Computed values

Crystal & Symmetry & System & Theory & E_f [eV/atom] \\
\hline
CaIn & I4/mmm, no. 139 & - & r2SCAN & -0.59 \\
Os2BeGa & Fm-3m, no. 225 & NSP calculation & r2SCAN & 0.10 \\